Calculated properties

compound & case & functional & remark & cation ⟨q_Bader⟩ in cation layer 7 [e] & cation ⟨q_Bader⟩ in cation layer 8 [e] \\
\hline
MFM capacitor at V = 0 (film: Pca21 Hf0.5Zr0.5O2 (001), both electrodes: W (110)) & 8 cation planes thick, ordered alloy, bcc W strained to fit the film, single domain, polarization counted from cubic fluorite, with Sn in place of all the outermost cations at its top interface, polarized toward the top interface, planes counted from the interface that the polarization points away from & r2SCAN+rVV10 & not checked against measurements; an interface reacted & 2.65 & 1.28 \\
TiN/o-Hf0.5Zr0.5O2/TiN stack in short circuit ((001)-oriented Pca2_1 film, Ti-terminated (111) electrodes) & 8 cation planes thick, ordered alloy, rock-salt TiN strained to fit the film, abrupt single-domain model, polarization counted from cubic fluorite, with Mo in place of the metal of the electrode's first plane at its top interface, polarized toward the top interface, planes counted from the interface that the polarization points away from & r2SCAN+rVV10 & not checked against measurements & 2.66 & 2.28 \\